A Ta atom (in Cl3H2NTa; bonded to N and 3 Cl, and to N of the surface) of the adsorbed product of the step N-TaCl4* + NH2 → N-TaCl3(NH2)* + Cl (earlier: TaCl5 binds at N-H and loses Cl as HCl) on θ-TaN(0001), with a full layer of NH in the places of the next N (adsorbed at a surface density of 1.12 × 10¹⁴ per cm²) was studied in r2SCAN ΔSCF on r2SCAN+rVV10 geometries (remark: its lab check passed, but had no case like this; an idealized termination; the slab is probably too thin, so it may be 0.4 eV off; the product may have lower forms; less sure for a transition metal in a compound), where its tantalum 4f7/2 core-electron binding energy shift (ΔCEBE) from the same level in the substrate equals 1.17 eV, its initial-state term of ΔEB(Ta 4f7/2) relative to the substrate line equals 1.54 eV and its final-state term of ΔEB(Ta 4f7/2) relative to the substrate peak equals -0.37 eV.
A Ta atom (in C6H18N3Ta; bonded to 3 N, and to 2 O of the surface) of the adsorbed product of the step O-H* + O-Ta(NMe2)4* → (O)2Ta(NMe2)3* + HNMe2 (earlier: Ta(NMe2)5 binds at O-H and loses NMe2 as HNMe2) on non-crystalline Ta2O5 carrying 4.7 OH per nm² of surface (adsorbed at a surface density of 0.79 × 10¹⁴ per cm²) was studied in PBEsol ΔSCF on r2SCAN+rVV10 geometries (remark: not checked against measurements; one small patch, and a learned potential made the glass; the surface is metastable, as it has a lower form; the product may have lower forms; less sure for a transition metal in a compound), where its Ta 4f7/2 XPS shift relative to Ta bonded to 5 N in pentakis(dimethylamido)tantalum vapor equals 0.84 eV.